Simulation summary

We ran DD-r2SCAN on a vacancy on the B sublattice adjacent to a H interstitial in cubic BN (global-minimum configuration found for each charge state) (remark: not checked against measurements) and found that its lowest principal value of the elastic dipole (positive if it expands the crystal) (charge 0) is 3.9 eV, its middle principal value of the elastic dipole (positive if it expands the crystal) (charge 0) is 3.9 eV and its highest principal value of the elastic dipole (positive if it expands the crystal) (charge 0) is 9.3 eV.

When an O atom (neighbours Ga at 1.87 Å (which has 4 O), Ga at 2.03 Å (6 O), Zn at 2.11 Å (4 O), In at 2.28 Å (4 O); 4.24 Å from the defect) at an O vacancy holding one H (charge 0; as H on metal; the missing O was bonded to 1 In and 2 Ga; nearest metals Ga at 1.9 Å, In at 2.6 Å, Ga at 2.7 Å, In at 3.0 Å and In at 3.6 Å) in amorphous multicomponent oxide with In, Ga and Zn cations in a mole ratio of 1:2:1 is calculated with r2SCAN meta-GGA (remark: not checked against measurements; a learned potential made the glass; this form is never the stable one in HSE06), the isotropic ¹⁷O hyperfine coupling is -59.5 MHz, the principal ¹⁷O hyperfine value (smallest in size) is -47.0 MHz, the principal ¹⁷O hyperfine value (middle in size) is -47.1 MHz and the principal ¹⁷O hyperfine value (largest in size) is -84.2 MHz.

When an O atom (bonded to 2 In, 1 Ga and 1 Zn at 1.91 to 2.41 Å) in glassy InGaZnO4 (quenched sample no. 3, free of defects) is calculated with LAK on r2SCAN geometries (remark: such values missed their lab check; a learned potential made the glass), the quadrupole coupling C_Q of ¹⁷O is -2.11 MHz.

We ran HSE06-D3(BJ)//r2SCAN+rVV10 on the reaction Ga* + 3 CF3COOH(g) → Ga vacancy holding 3 H + Ga(CF3COO)3(g) at a top Ga atom (originally bonded to 3 O) on bare β-Ga2O3(010) (1.37 nm² cell) (remark: r2SCAN+rVV10 missed its lab check on which materials etch; the surface is metastable, as it has a lower form) and found that its overall reaction energy per atom removed is -3.07 eV.

When the reaction [C6H5N]H* + MoO2Cl2 → [C6H5N]MoOCl2(OH)* at a full inhibitor layer of aniline (bound by aniline → C6H6N* + ½ H2; 2.0 per nm²), less one molecule per cell, on bare Co(0001) (1.47 nm² cell, gas at 10 Pa) is calculated with transition-state theory on optB88-vdW//r2SCAN+rVV10 (remark: not checked against measurements; a higher saddle may lie on the way; an upper limit; other bonds change too; with estimated vibrations), the log10 of the net rate per site in s⁻¹, ignoring competing reactions (250 °C) is 4.2, the log10 of the net rate per site in s⁻¹, ignoring competing reactions (400 °C) is 4.2 and the log10 of the net rate per site in s⁻¹, ignoring competing reactions (550 °C) is 3.9.

When a Si dangling bond (backed by two C and one N) near the interface of nitrided SiO2 on 4H-SiC(11-20) (0.6 Å into the 4H-SiC from interface 2, total charge 0, reaction: Si-H → bare Si + H on a nearby anion) is calculated with r2SCAN + harmonic transition-state theory (remark: one path at one site in one model; only H's modes are counted; no tunnelling; the same calculation in HSE06 missed its lab check), the kinetic isotope effect on the forward rate, hydrogen over deuterium (at 125 °C) is 2.0, the kinetic isotope effect on the forward rate, hydrogen over deuterium (at 400 °C) is 1.7, the kinetic isotope effect on the reverse rate, hydrogen over deuterium (at 125 °C) is 4.1 and the kinetic isotope effect on the reverse rate, hydrogen over deuterium (at 400 °C) is 2.4.

When the gas-phase dissociation Sn(SMe)4 → Sn(SMe)3 + SMe is calculated with r2SCAN-D4//ωB97X-D3(BJ) (remark: not checked against measurements), the bond dissociation energy at 0 K is 2.60 eV.

We ran B2GP-PLYP-D3(BJ)//ωB97X-D3(BJ) on gaseous Te(SiH3) (name: (silyl)tellurium) (remark: not checked against measurements) and found that its vertical ionization energy is 8.65 eV, its adiabatic ionization energy is 8.46 eV, its vertical electron affinity is 2.19 eV, its adiabatic electron affinity is 2.30 eV and its anion vertical detachment energy is 2.45 eV.